Calculated properties

With DFT-LDA, we obtain for LiBa2AgAs2 (P-6m2) a cell volume per atom of 25.8 Å³/atom.
With r²SCAN+D3(BJ)-ATM, we obtain for Rb6OTe2 (P-3m1) an electron effective mass of 0.31 mₑ.